Calculated properties

* amorphous La2Si2O7, reaction Si-O + HCl → Si-Cl + H-O of one molecule with one Si-O bond, lowest found in a search over such bonds: rev-vdW-DF2 on r²SCAN+rVV10 geometries (remark: the same calculation in r2SCAN+rVV10 missed its lab check on reaction energies; a learned potential made the glass; the search is unsure in glasses with a metal; includes a lasting rearrangement of the glass) ΔEr with respect to the isolated gas molecule and the empty glass host (exothermic if < 0) 0.07 eV
* CH3CH2I* → CH3CHI* + H* on Ru(0001) precovered with 0.6 cymene nm⁻², 1.59 nm² cell, cymene: p-cymene: optB88-vdW//rev-vdW-DF2 (remark: not checked against measurements) surface reaction energy ΔE, each adsorbate in its own cell 1.57 eV
* reaction Hf(cyclo[CCHCHCHCH])CpCl* → Hf(cyclo[CCHCHCHCH])Cl* + (Cp)* on Hf/N-terminated HfN(100): rev-vdW-DF2 (remark: this method puts whole depositions too far uphill) surface reaction energy ΔE, each adsorbate in its own cell 0.22 eV
* non-crystalline Si2N2O, reaction Si-N + CH3OH → Si-OCH3 + H-N of one molecule with one Si-N bond, mean value for 3 representative bonds: r²SCAN+rVV10 (remark: this method missed its lab check on reaction energies; a learned potential made the glass; at some sites the attacked bond doesn't fully break) ΔEr with respect to the isolated gas molecule and the empty glass host (exothermic if < 0) 2.11 eV
* six-coordinate site of α-AlF3(01-12), ligand transfer F* + SiCl(CH3)3 → Cl* + SiF(CH3)3, which hands Cl to a top Al atom (originally bonded to 6 F), lateral cell area of 1.92 nm²: rev-vdW-DF2//r²SCAN+rVV10 (remark: not checked against measurements; the product has a lower form) ΔEr from isolated reactants to desorbed products 0.74 eV, desorption energy of the product molecule 1.26 eV
* the reaction NH3* → NH2* + H* on Al-terminated NiAl(100): rev-vdW-DF2 (remark: not checked against measurements) surface reaction energy ΔE, each adsorbate in its own cell -0.99 eV
* MeCp(ads) → cyclo[C(CH2)CHCHCHCH](ads) + H(ads) on Rh(100): r²SCAN+rVV10//rev-vdW-DF2 (remark: not checked against measurements) surface reaction energy ΔE, each adsorbate in its own cell -0.43 eV
* SiHI2* → SiI2* + H* on Ru/Si-terminated RuSi(110) (CsCl-type) with 10.3 Si per nm² already adsorbed, simulation cell of 0.97 nm² in the surface plane: RPBE//rev-vdW-DF2 (remark: not checked against measurements) surface reaction energy ΔE, each adsorbate in its own cell -0.69 eV